DFT results

Crystal	Symmetry	Theory	Remark	Pugh ratio (K/G)	Speed of sound (longitudinal) [km/s]	Transverse sound velocity [km/s]	Debye-averaged speed of sound [km/s]	Debye characteristic temperature [K]	Minimum lattice thermal conductivity [W m-1 K-1]	experiment
Hf2GaGe3	Amm2, #38	r2SCAN	metallic, and in good metals electrons carry most of the heat	1.48	4.79	2.86	3.16	362	0.86	-
Nb2PdS5	C2/m, #12	r2SCAN	metallic, and in good metals electrons carry most of the heat	3.19	4.30	2.02	2.28	253	0.65	Debye temperature = 251.7 K (polycrystal, calorimetric, nominal composition, Pd content may deviate, low-temperature specific heat)
Y6BiAs5	C2/m, #12	r2SCAN+rVV10	metallic, and in good metals electrons carry most of the heat	1.48	4.96	2.96	3.27	331	0.70	-
Sr2AuZn4Al3	P-4m2, #115	r2SCAN	metallic, and in good metals electrons carry most of the heat	2.61	4.01	2.02	2.26	245	0.59	-
HfAg5	C2/m, #12	r2SCAN	metallic, and in good metals electrons carry most of the heat	3.69	3.71	1.65	1.87	212	0.57	-
RhCu2Zn5	I4/mmm, #139	r2SCAN	metallic, and in good metals electrons carry most of the heat	2.62	4.91	2.47	2.77	351	0.99	-
C4H6S4	P2_1/c, #14	r2SCAN+rVV10	-	2.05	3.52	1.91	2.14	274	0.76	-
Ca3Au2Ga7	R-3m	r2SCAN	metallic, and in good metals electrons carry most of the heat	1.99	4.04	2.21	2.47	272	0.65	-
Sc3Ru2Zn	P-3m1, #164	r2SCAN	metallic, and in good metals electrons carry most of the heat	2.49	5.44	2.78	3.12	362	0.93	-
Ca2MgZn2	Immm	r2SCAN	metallic, and in good metals electrons carry most of the heat	2.09	4.41	2.38	2.66	271	0.60	-
SrAg2O3	Pmmn, #59	r2SCAN	metallic, and in good metals electrons carry most of the heat	2.41	3.73	1.93	2.16	259	0.68	-
C10H8Cl3N3OS	P-1, #2	r2SCAN+rVV10	-	2.21	3.43	1.82	2.04	269	0.78	-